## W3Te2Se4 (P-6m2), nitrogen-on-selenium substitution (N_Se), site 2g at 0 0 0.41, in the growth that favours it most
r2SCAN+rVV10 with HSE06 band edges results
formation energy with Fermi level at valence band top (charge 0): 1.56 eV
formation energy with Fermi level at valence band top (charge -1): 1.77 eV

## GaAg2BSe4 (I-4), silver vacancy (V_Ag), site 2c at 0 0.5 0.25
r2SCAN with HSE06 band edges results
transition level above valence band (0/-1): 0.06 eV
transition level below conduction band (0/-1): 1.87 eV

## Sb2S3 (C2/m), (001) surface, ending in S over Sb, from the bulk band edges
r2SCAN+rVV10 results
electron affinity: 4.67 eV

## InHgPSe(10-11) slab (R3m), Se termination above In and, on the other side, Hg termination above P
r2SCAN+rVV10 results
mean surface energy: 0.67 J/m²
mean tensile surface stress averaged over directions: 0.4 N/m

## CdBeSi2P4 (I-4), silicon-on-beryllium antisite (Si_Be)
r2SCAN with HSE06 band edges results
remark: further charges may be stable
transition level above valence band (+2/+1): 1.22 eV
transition level below conduction band (+2/+1): 0.84 eV
transition level above valence band (+1/0): 1.68 eV
transition level below conduction band (+1/0): 0.38 eV

## PrTi2Al20 intermetallic (Fd-3m), (110) face, a half layer of TiAl termination above 2 Al
DFT-r2SCAN results
surface energy: 1.39 J/m2

## BaSr2FeO5 (Immm), (013) surface, ending in half a plane of FeO over O
DFT-r2SCAN results
tensile surface stress averaged over directions: -0.8 N/m

## Ni4B3 (C2/c), dilute Al solute
DFT-r2SCAN results
remark: it replaces Ni
heat of solution at saturation: 0.85 eV
change of volume: 3.1 Å³ per solute atom